According to SevenNet-l3i5 (machine-learned potential), HfSnO4 (space group Cmmm) (at 8 GPa) has an enthalpy relative to the I41/a structure of -25.80 meV/atom.